V_Si-2H complex near the Si<sub>3</sub>N<sub>4</sub>/Si(001) interface, in the silicon, 1.2 Å away from interface 1; r2SCAN (remark: one site in one model; the defect moves or rebonds away from this site; includes a wider rearrangement of the stack; not checked against measurements); total detachment energy of 2 H to free atoms at unchanged charge state +1: 6.82 eV